First-principles data

Compound & Symmetry & Method & Direct absorption onset at α = 1 μm⁻¹ [eV] & Calculated onset–gap separation (E$_{onset}$ − E$_{gap}$) [eV] & Direct absorption onset at α = 10 μm⁻¹ [eV] & Direct absorption coefficient at 589 nm [per μm] & Ideal solar cell efficiency η (thickness L = 0.5 μm, direct absorption) [%] \\
\hline
PF5 & I4/m & r²SCAN+rVV10 shifted to the HSE06 gap & 9.80 & 0.82 & 10.20 & 0.00 & 0.0 \\